First-principles data

With DFT (r2SCAN), we obtain for BaCo2Ge2 [I4/mmm] an E_form of -0.3 eV per atom. Experimentally, Ni2Ge (Pnma) has a formation enthalpy of -26.3 kcal/mol (298 K). Calculations on Ni2Ge [Pnma] with DFT (r2SCAN) yield an E_form of -0.3 eV per atom. Calculations on (XeF2)(IF5) [I4/m] with r²SCAN+rVV10 yield an E_form of -1.4 eV per atom. With DFT (r2SCAN), we obtain for Pt3Ga7 [Im-3m] an E_form of -0.6 eV per atom. With r²SCAN+rVV10, we obtain for Fe4AlGe [P3m1] an E_form of -0.1 eV per atom. Calculations on YInS3 [P212121] with HSEsol yield an E_form of -1.5 eV per atom. Calculations on Ta3SnC [Cmcm] with DFT (r2SCAN) yield an E_form of -0.3 eV per atom. Calculations on IrIn16Ga15Sb32 [Imm2] with r²SCAN+rVV10 yield an E_form of -0.2 eV per atom. Calculations on Ag2Al2Te3S [C2] with DFT (r2SCAN) yield an E_form of -0.5 eV per atom. Calculations on V4C3 [Cmmm] with DFT (r2SCAN) yield an E_form of -0.6 eV per atom. Calculations on AgCd2InS4 [Cm] with r²SCAN+rVV10 yield an E_form of -0.6 eV per atom. Calculations on Sc4O3 [I4/mmm] (spin polarization neglected) with DFT (r2SCAN) yield an E_form of -2.7 eV per atom. Calculations on LiMg24Ni7O32 [P4/mmm] with r²SCAN+U yield an E_form of -2.6 eV per atom. With r²SCAN0, we obtain for Cs3PrO3 [C2/m] an E_form of -1.9 eV per atom. Measurements on BaZrO3 (Pm-3m) find a formation enthalpy of -1779.4 kJ/mol. Calculations on BaZrO3 [I4/mcm] with DFT (r2SCAN) yield an E_form of -3.6 eV per atom. With r²SCAN+D4, we obtain for BiSbOS2 [P4/nmm] an E_form of -0.7 eV per atom. Measurements on Na5Hg2 (phase not stated) find a formation enthalpy of -93.8 kJ/mol. With DFT (r2SCAN), we obtain for Na5Hg2 [C2/c] an E_form of -0.2 eV per atom. With DFT (r2SCAN), we obtain for BaSc17B36 [R-3m] (spin polarization neglected) an E_form of -0.8 eV per atom. Calculations on BaThCl6 [P-6] with r²SCAN+rVV10 yield an E_form of -2.7 eV per atom. With DFT (r2SCAN), we obtain for CO2 [R-3c] an E_form of -1.4 eV per atom. With DFT (r2SCAN), we obtain for Bi15ScV16O64 [I-4m2] an E_form of -2.2 eV per atom. Calculations on Mg2ZrIn3 [P4/mmm] with DFT (r2SCAN) yield an E_form of -0.2 eV per atom. Calculations on TiSnO4 [I41md] with hybrid DFT (HSE06) yield an E_form of -2.4 eV per atom. With r²SCAN+U, we obtain for Y7Cu16IrO32 [C2] an E_form of -1.8 eV per atom.